Calculated properties

1. Ni3(PO4)(P2O7) in P21/c, (110) surface: r²SCAN γ_surf 0.64 J m⁻²
2. rhombohedral thallium hexafluoroarsenate in No. 148, (14-50) facet: r2SCAN+rVV10 γ_surf 0.23 J m⁻²
3. monoclinic silver manganese chloride (AgMn3Cl8) in No. 12, (001) facet: r2SCAN+rVV10 γ_surf 0.11 J m⁻²
4. Zn5Se4S in Imm2, (152) surface: r2SCAN+rVV10 γ_surf 0.58 J m⁻²
5. cubic Li-Pb compound Li3Pb in No. 225, (110) facet: r²SCAN γ_surf 0.64 J m⁻²
6. monoclinic ZnTeO4 in No. 13, (100) facet: r2SCAN+rVV10 γ_surf 1.15 J m⁻²
7. monoclinic phosphorus pentaselenide in No. 14, (110) facet: r2SCAN+rVV10 γ_surf 0.17 J m⁻²
8. tetragonal Cd2SnSiP4 in No. 82, (211) facet: r²SCAN γ_surf 0.81 J m⁻²